Calculated properties

When cubic HfTe₂(001) [Fd3̄m, No. 227] (d_slab = 14.1 Å) is calculated with r²SCAN, the surface energy per unit area is 0.4 J m⁻².
We ran PBEsol+D3 on trigonal CaAl₂Si₂ [P3̄m1, No. 164] and found that its E_f is -0.3 eV atom⁻¹.
When rhombohedral Ta₂C(112̄0) [R3̄m, No. 166] (d_slab = 7.7 Å) is calculated with PBEsol, the electronic density of states near the Fermi level (within about 0.2 eV) is 0.829 states/eV per atom.
When the (100) surface of tetragonal LaVO4 [I41/amd] (7.5 Å film) is calculated with WC, the surface energy per unit area is 0.5 J m⁻².
When trigonal Sn₂GeSeTe₂ [P3m1, No. 156] is calculated with PBEsol (remark: doubtful: it includes the strain energy of another functional's geometry), the E_f is -0.3 eV atom⁻¹.
We ran PBE on the point defect Oᵢ⁰ in monoclinic In₄GaAs₅ [Cm, No. 8] (30 atoms/cell) and found that its maximum displacement of a host atom from its unrelaxed position is 0.518 angstrom.
We ran PET-OMat-S (machine-learned potential) on the point defect In(Ga) in alpha-Ga₂O₃ (sublattice concentration 1/16) and found that its substitution energy is 1.0 eV.
When MgO(110) (d_slab = 6.0 Å) is calculated with PBEsol, the electron affinity is 2.7 eV. In experiments on MgO (Fm-3m), the electron affinity is 1 eV.
When trigonal AuCu₃Sn₄ [P3̄m1, No. 164] is calculated with PBEsol, the frequency of the lowest Γ-point optical mode (negative values denote imaginary frequencies) is 58.25 cm-1.
When a neutral Ir vacancy in Ir2P [Fm-3m] (24-atom cell, P-rich) is calculated with PBE, the defect formation enthalpy ΔHf is 0.7 eV.
When a sheet of rhombohedral MoAsF [R3m, No. 160] (1 layer thick) is calculated with LAK (remark: doubtful), the valence band maximum below the vacuum level is 5.9 eV.
When the (110) surface of rock-salt TiN [Fm-3m] (4.5 Å film) is calculated with PBEsol (remark: doubtful: it includes the strain energy of another functional's geometry), the surface energy per unit area is 3.1 J m⁻².
When the point defect Ge(Ga) (site 1 of 2) in trigonal Ga₂InP₃ [P3m1, No. 156] (sublattice concentration 1/8) is calculated with r²SCAN, the substitution energy is 1.7 eV.
When Ga2AlN3 [Imm2] is calculated with PBE+D3(BJ) (remark: doubtful: it includes the strain energy of another functional's geometry), the E_f is -0.8 eV atom⁻¹.
We ran PBE on trigonal Co₂Pd(112̄0) [P3̄m1, No. 164] (d_slab = 3.9 Å) and found that its net spin moment is 1.4 μB per atom.
We ran PBEsol on hexagonal Zr₆AlSiC₄ [P6̄m2, No. 187] and found that its a is 3.309 angstrom and its lattice constant c is 19.24 angstrom.
We ran HSE06 on monoclinic AlGaO₃ [Pm, No. 6] (remark: doubtful: it includes the strain energy of another functional's geometry) and found that its formation energy referenced to the R3m phases of Al₂O₃ and Ga₂O₃ is 9.262 meV/atom.
We ran revTPSS on YB6 [Pm-3m] and found that its electronic density of states near the Fermi level (within about 0.4 eV) is 0.121 states/eV per atom.
When the point defect Pt(Ni) in cubic NbNiSi [F4̄3m, No. 216] (sublattice concentration 1/8) is calculated with PBEsol, the electronic density of states near the Fermi level (within about 0.4 eV) is 0.691 states/eV per atom.
When monoclinic In₂Ge₂O₇(110) (d_slab = 15.7 Å) is calculated with HSE06@PBE, the computed min. direct gap is 3.623 eV. In the lab, bulk In2Ge2O7 (C2/m) shows a band gap of 4.43 eV.
We ran PBE0@PBE on orthorhombic Ge₂N₂O(010) [Cmc2₁, No. 36] (d_slab = 11.6 Å) and found that its electron affinity is 4.1 eV.
We ran PBE on Cd substituting for Li in LiPt6Pd [P4/mmm] (1 in 4) and found that its electronic density of states near the Fermi level (within about 0.4 eV) is 1.095 states/eV per atom.
We ran PBE+D3(BJ) on monoclinic Mo₃ReS₈ [Pm, No. 6] (remark: doubtful) and found that its electronic density of states near the Fermi level (within about 0.4 eV) is 0.343 states/eV per atom.
We ran PBEsol on a neutral In vacancy (4-fold site) in InAlO3 [Cm] (30-atom cell) and found that its computed maximum gap around the Fermi energy is 1.796 eV and its computed gap between the highest occupied and lowest unoccupied levels is 0.041 eV.